Computed values

DFT (r2SCAN) predicts that a regular Ga-O bond near the interface of amorphous HfO2 on amorphous InGa3Zn2O8 (2.2 Å into the amorphous InGa3Zn2O8 from interface 1, total charge 0, reaction: Ga-O + H2O → Ga-OH + H-O) (remark: one path at one site in one model; may include a change elsewhere in the stack; not checked against measurements) has an energy of the reaction-path starting point relative to the neutral site and H2O at infinite separation of -0.15 eV, an energy at the top of the minimum-energy path relative to the unreacted neutral site and isolated H2O of 0.40 eV and a final-state energy relative to the isolated neutral site and gas-phase H2O of -0.14 eV. RPBE predicts that normal Si-Si bond near the interface between Si(001) and Si4O5N2 (0.1 Å into the amorphous Si4O5N2 from interface 2, total charge 0, reaction: among the atoms of Si-Si + H2O, a step that breaks Si-Si and O-H and forms Si-H, Si-O and Si-H) (remark: one path at one site in one model; not checked against measurements) has an energy of the reaction-path starting point relative to the neutral site and H2O at infinite separation of 0.80 eV and a final-state energy relative to the isolated neutral site and gas-phase H2O of 2.10 eV. r2SCAN+rVV10 predicts that an ordinary near-interface As–As bond in Al2O3/GaAs(001) (As-terminated substrate) (1.0 Å into the GaAs from interface 1, the upper As-terminated (001) face of GaAs against Al2O3, total charge 0, reaction: As-As + H2O → As-OH + H-As) (remark: one path at one site in one model; an end point may not be fully relaxed; not checked against measurements) has an energy of the reaction-path starting point relative to the neutral site and H2O at infinite separation of -0.66 eV and a final-state energy relative to the isolated neutral site and gas-phase H2O of 0.60 eV. RPBE predicts that a regular In-O bond near the interface of amorphous SiO2 on amorphous InGaZnO4 (model 2) (0.4 Å into the amorphous SiO2 from interface 1, total charge 0, reaction: In-O + H2O → In-OH + H-O) (remark: one path at one site in one model; the bonds that change differ from those named; an end point may not be fully relaxed; the start differs between HSE06 and r2SCAN; not checked against measurements) has an energy of the reaction-path starting point relative to the neutral site and H2O at infinite separation of 1.11 eV. RPBE gives V_O near the SiO2/4H-SiC(11-20) interface (0.0 Å into the amorphous SiO2 from interface 1, total charge 0, reaction: Si-Si + H2O → Si-OH + H-Si) (remark: one path at one site in one model; an end point may not be fully relaxed; may include a change elsewhere in the stack; not checked against measurements) an energy of the reaction-path starting point relative to the neutral site and H2O at infinite separation of 1.06 eV, an energy at the top of the minimum-energy path relative to the unreacted neutral site and isolated H2O of 2.28 eV and a final-state energy relative to the isolated neutral site and gas-phase H2O of 0.89 eV. DFT (r2SCAN) predicts that GeO2/Ge(001) interface with a nearby oxygen vacancy (0.6 Å into the amorphous GeO2 from interface 1, total charge 0, reaction: Ge-Ge + H2O → Ge-OH + H-Ge) (remark: one path at one site in one model; an end point may not be fully relaxed; may include a change elsewhere in the stack; the path dips below its start; not checked against measurements) has an energy of the reaction-path starting point relative to the neutral site and H2O at infinite separation of -0.06 eV. DFT (r2SCAN) gives a regular Hf-O bond near the interface of amorphous HfO2 on amorphous SiO2 (2.1 Å into the amorphous HfO2 from interface 1, total charge 0, reaction: among the atoms of Hf-O + H2O, a step that breaks Hf-O, Hf-O, Hf-O and O-H and forms Hf-O, Hf-O, Hf-O, Hf-O, Hf-O and O-H) (remark: one path at one site in one model; not checked against measurements) an energy of the reaction-path starting point relative to the neutral site and H2O at infinite separation of -0.45 eV and a final-state energy relative to the isolated neutral site and gas-phase H2O of 1.01 eV. DFT (r2SCAN) gives a regular Si-O bond near the interface of HfO2/SiO2 on Si(001) (1.7 Å into the amorphous SiO2 from interface 1, the upper (001) face of Si against SiO2, total charge 0, reaction: among the atoms of Si-O + H2O, a step that breaks Hf-O and O-H and forms O-H and Si-O) (remark: one path at one site in one model; not checked against measurements) an energy of the reaction-path starting point relative to the neutral site and H2O at infinite separation of -1.64 eV and a final-state energy relative to the isolated neutral site and gas-phase H2O of 0.75 eV.